[r2SCAN0] Pb4GeSe2Te3 in R3m, at the lattice parameters of Pb4SnSe2Te3: calculated band gap = 1.68 eV
[WC] HfZrS3Se in Pm, +2% uniaxial strain along [001]: calculated smallest direct gap = 0.821 eV
[DD-r2SCANH] Zn2Be2MgS5 in R3m: calculated smallest direct gap = 4.799 eV
[DFT (LDA)] CdSiO3 in R-3: lowest optical phonon at the zone centre (negative if imaginary) = 127.3 cm⁻¹
[DFT (PBEsol)] SnMg4GeO8 in F-43m: bulk modulus = 158 GPa
[DFT (r2SCAN)] Sc2AsBi in P6_3/mmc, under 1.5 GPa: lowest optical phonon at the zone centre (negative if imaginary) = 61.27 cm⁻¹
[GFN1-xTB (tight binding)] CuAu-ordered Ga2AsP in P-4m2, 1 + 1 superlattice: volume = 23.2 Å³ per atom
[MS-PBEl] Li2CaOSe in P4/mmm: volume = 15.8 Å³ per atom